{"compound": "a-InGaZnO4 at a low density of 4.75 g/cm³", "system": "O atom (bonded to 1 In and 2 Ga; 2.49 Å from the defect) at interstitial H (charge -1; as H on metal; nearest metals Zn at 1.6 Å, In at 2.1 Å, Zn at 2.1 Å, Ga at 3.0 Å and In at 3.2 Å)", "method": "DFT (r2SCAN)", "remark": "not checked against measurements; a learned potential made the glass; usually not the lowest form at this charge; without the cell's charged background, about 0.2 eV higher per unit of positive charge; with the core hole its sign may differ", "initial-state ΔBE(O 1s) vs. the O mean in the defect-free film [eV]": 0.38, "ΔEB(O 1s, initial state) with respect to the same site in the defect-free cell [eV]": -0.12}